Calculated properties

## HfN (space group P63/mmc), at 10 GPa
DFT (LDA) results
electronic density of states near the Fermi level (within about 0.2 eV): 0.245 states/eV per atom

## HfTaGe₂ (space group No. 123)
DFT (r2SCAN) results
Debye temperature from elastic constants: 312.9 K